gaseous SnH(SiH3), name: hydrido(silyl)tin by ωB97M-V//ωB97X-D3(BJ) → ground-state spin multiplicity (2S + 1) 1
PH3 adsorbed on germanium (100)-(2×1) with one OH and one H on every dimer, the OH groups lined up on the same side of the row, coverage 0.78 × 10¹⁴ cm⁻², molecular state by r2SCAN+rVV10 → shortest adsorbate-surface P(ads)···H(surf) contact (non-bonded) 2.43 Å, maximum change in P–H bond length upon adsorption -0.008 Å
amorphous ternary oxide containing gallium and zinc in a mole ratio of 1 to 1, O atom (neighbours Ga at 1.86 Å (which has 4 O), Ga at 1.88 Å (4 O), Ga at 1.92 Å (3 O); 3.09 Å from the defect) at an O vacancy (charge +1; the missing O was bonded to 2 Ga and 1 Zn; nearest metals Ga at 1.8 Å, Zn at 2.2 Å, Ga at 2.9 Å, Zn at 2.9 Å and Ga at 3.2 Å) by HSE06 on r2SCAN geometries (remark: not checked against measurements; a learned potential made the glass; this form is never the stable one in HSE06) → isotropic ¹⁷O hyperfine constant a_iso -52.8 MHz, smallest-magnitude principal value of the ¹⁷O hyperfine tensor -45.2 MHz, principal value of A(¹⁷O) with the second-largest magnitude -45.6 MHz, oxygen-17 principal hyperfine parameter A of largest magnitude -67.4 MHz
SiO2(101) (α-cristobalite, single SiOH: 4.9 nm⁻²), adsorbed product of the step O-HfCl(OH)2* + H2O → O-Hf(OH)3* + HCl (earlier: HfCl4 binds at O-H and loses Cl as HCl, then H2O replaces the grafted group's Cl with OH, releasing HCl (twice)), surface coverage 0.61 nm⁻² by r2SCAN on r2SCAN+rVV10 geometries (remark: the product may have lower forms) → adsorption-induced vacuum level shift ΔE_vac (relative to the surface without adsorbate) -0.49 eV
wurtzite AlN alloyed with Mg and Si at 16.7% and 16.7% of the cation sites, respectively, (0001) film, in-plane biaxial strain +1%, a single quasi-random Al32Mg8Si8N48 configuration by r2SCAN+rVV10 → V/N_cation 21.24 Å³, axial ratio 1.573, mean internal coordinate u 0.3848, average biaxial film stress σf (compressive negative) 4.2 GPa
gas-phase reaction ReF5 → ReF4 + F by a collision-limit estimate on r2SCAN-D4//PBE0-D3(BJ) (remark: not checked against measurements) → log10 of the upper limit to the high-pressure-limit rate constant (s⁻¹) at 200 °C -27.4, log10 of the upper limit to the high-pressure-limit rate constant (s⁻¹) at 300 °C -19.7, log10 of the upper limit to the high-pressure-limit rate constant (s⁻¹) at 400 °C -14.3
CH3CCC(CH3)O on CsCl-type RuSi(110) terminated by both Ru and Si by rev-vdW-DF2 (remark: this method missed its lab check on binding energies) → harmonic ΔG_ads at 200 °C, 10 Pa -0.99 eV, harmonic ΔG_ads at 300 °C, 10 Pa -0.66 eV, harmonic ΔG_ads at 400 °C, 10 Pa -0.34 eV
adsorbed SiI3N(CH3)2 on Si-terminated Mo5Si3(110) by r2SCAN+rVV10//rev-vdW-DF2 (remark: the same calculation in rev-vdW-DF2 missed its lab check on binding energies) → harmonic ΔG_ads at 200 °C, 10 Pa 0.39 eV, harmonic ΔG_ads at 300 °C, 10 Pa 0.68 eV, harmonic ΔG_ads at 400 °C, 10 Pa 0.96 eV
Br atom loss from gaseous AlOBr to form AlO by ωB97M-V//ωB97X-D3(BJ) (remark: not checked against measurements) → energy required to break the bond at T = 0 K 3.63 eV
one Ta atom filling a single Cu vacancy 1.0 Å beneath the Al-terminated (001) facet of CuAl2 (θ) by rev-vdW-DF2 (remark: this method missed its lab check on pure metals) → energy to replace one copper atom with tantalum using the elemental solids as reservoirs 1.23 eV
(0001) surface of β-Si3N4 with 6.0 OH and 6.0 NH groups per square nanometre, reaction O-H* + Hf(OtBu)4 → O-Hf(OtBu)3* + tBuOH (Hf(OtBu)4 = tetrakis(tert-butoxo)hafnium), surface cell area 1.50 nm², p = 10 Pa by transition-state theory on rev-vdW-DF2//r2SCAN+rVV10 (remark: this method missed its lab check on sticking probabilities; the slab has a lower form) → lg(r_net / s⁻¹) per site, competing pathways excluded, T = 150 °C -2.1, lg(r_net / s⁻¹) per site, competing pathways excluded, T = 250 °C -3.0, lg(r_net / s⁻¹) per site, competing pathways excluded, T = 350 °C -3.6, lg(r_net / s⁻¹) per site, competing pathways excluded, T = 450 °C -4.0
OH-covered Cu2O(100) (5.6 bridging OH per nm²), a model for native Cu oxide, reaction O-H* + WCl5 → O-WCl4* + HCl, surface cell area 1.43 nm², p = 10 Pa by transition-state theory on HSE06-D3(BJ)//r2SCAN+rVV10 (remark: r2SCAN+rVV10 missed its lab check on sticking probabilities; a lower, reacted state exists; an electron probably moves on adsorption; includes a rearrangement of the surface; its electronic state is in doubt; with estimated vibrations) → Arrhenius activation energy for reaction from the adsorbed state (250 °C) 0.46 eV, log k (base 10, k in s⁻¹) for the surface reaction from the adsorbed state at 250 °C 9.0